centrosymmetric orthorhombic (Pbcn) Hf0.5Zr0.5O2 with Bi dopants on 12.5% of the metal sites and dopant-compensating vacancies on 3.12% of the O sites (zero external stress, random alloy modelled by one Hf14Zr14Bi4O62 SQS) was studied in r²SCAN+rVV10 (remark: not checked against measurements), where its theoretical bandgap energy (counting any defect levels) equals 3.18 eV.

Within DD-PBE0 on r²SCAN+rVV10 geometries, rock salt MgO is found to have a theoretical bandgap energy of 8.11 eV. When it is measured, the band gap is 7.5 eV (rocksalt, approximate value).

Within HSE06 on r²SCAN+rVV10 geometries, polar orthorhombic (Pca21) Hf0.5Zr0.5O2 with Yb on 6.25% of the cation sites and compensating vacancies on 1.56% of the O sites (stress-free, one quasi-random Hf15Zr15Yb2O63 cell, uniform polarization reversal with oxygen crossing the cation planes, through Pbcm) (remark: 4f levels left out) is found to have a theoretical bandgap energy (at the transition state) of 4.77 eV.

Within LDA, planar-constrained hexagonal h-GaN with 33.3% of the cations replaced by Y (on a wurtzite-phase (0001) template at -3% epitaxial strain, single quasirandom Ga32Y16N48 supercell) (remark: the same calculation in HSE06 missed its lab check) is found to have a theoretical bandgap energy (counting any defect levels) of 1.34 eV.

Hf0.5Zr0.5O2, tetragonal, S.G. P42/nmc, 6.25% of cation sites occupied by Ti (-3% biaxial strain relative to the polar phase's (111) plane, lowest-energy orientation for this phase, one Hf15Zr15Ti2O64 SQS cell) was studied in HSE06 on r²SCAN+rVV10 geometries (remark: not checked against measurements; the tetragonal cell is distorted, and is tetragonal only on average), where its theoretical bandgap energy (counting any defect levels) equals 4.72 eV.

1L HfS2 on 1L GaS in parallel orientation with AbbA BcA registry (site letters run upward, cations lowercase and anions uppercase, layers constrained to equal in-plane lattice constants) was studied in LDA (remark: not checked against measurements), where its theoretical bandgap energy equals 0.79 eV.

rock salt Al0.67Sc0.33N with Ti on 18.8% of the cation sites and compensating vacancies on 6.25% of the cation sites (stress-free, one quasi-random Al20Sc16Ti9N48 cell) was studied in LDA (remark: the same calculation in HSE06 missed its lab check), where its theoretical bandgap energy (counting any defect levels) equals 0.08 eV.

vacancy-compensated Y-doped Zn0.67Mg0.33O in the layered hexagonal phase, kept flat, with 4.17% Y and 2.08% vacancies per cation site (zero external stress, random alloy modelled by one Zn29Mg16Y2O48 SQS) was studied in r²SCAN+rVV10 (remark: the same calculation in HSE06 missed its lab check), where its theoretical bandgap energy (counting any defect levels) equals 1.95 eV.

Within HSE06 on r²SCAN+rVV10 geometries, perovskite SrTiO3 with 3 Sn for Ti in 8 formula units (one quasi-random cell, stress-free, space group P1) (remark: not checked against measurements) is found to have a theoretical bandgap energy of 3.71 eV.

Within DD-PBE0 on r²SCAN+rVV10 geometries, the perovskite compound SrTiO3 ((110) film at -3% biaxial strain, space group Imm2) (remark: not checked against measurements) is found to have a theoretical bandgap energy of 3.43 eV.

Hf0.5Zr0.5O2 (Pca2₁) doped with Ce at 6.25% of the cation sublattice ((001) film, +2% biaxial strain, one Hf15Zr15Ce2O64 SQS) was studied in r2SCAN (remark: not checked against measurements), where its theoretical bandgap energy (counting any defect levels) equals 2.24 eV.

Sc-doped zinc-blende GaN (25% of cations replaced) (zero external stress, random alloy modelled by one Ga36Sc12N48 SQS) was studied in PBEsol (remark: the same calculation in HSE06 missed its lab check), where its theoretical bandgap energy (counting any defect levels) equals 2.36 eV.

Within PBEsol, a perovskite cell of 4 SrTiO3 units with 1 of its titanium atoms replaced by hafnium (coherent (110) epilayer on SrRuO3 substrate, SG P1) (remark: not checked against measurements; for one orientation of the dopants) is found to have a theoretical bandgap energy of 2.34 eV.

Within HSE06 on r²SCAN+rVV10 geometries, wurtzite-type Al0.67Sc0.33N in bulk form (ordered alloy with zigzag chains of the rarer cation, at +2% biaxial strain in its (0001) plane) (remark: not checked against measurements) is found to have a theoretical bandgap energy of 3.60 eV.

a perovskite cell of 8 SrTiO3 units with 4 of its strontium atoms replaced by calcium (one quasi-random cell, (001) film at +1% biaxial strain, space group Pm) was studied in HSE06 on r²SCAN+rVV10 geometries (remark: not checked against measurements; for one orientation of the dopants), where its theoretical bandgap energy equals 3.67 eV.

polar orthorhombic (Pca21) Hf0.5Zr0.5O2 with Al on 6.25% of the cation sites and compensating vacancies on 1.56% of the O sites ((001) film at -3% biaxial strain, one quasi-random Hf15Zr15Al2O63 cell) was studied in LDA (remark: not checked against measurements), where its theoretical bandgap energy (counting any defect levels) equals 3.68 eV.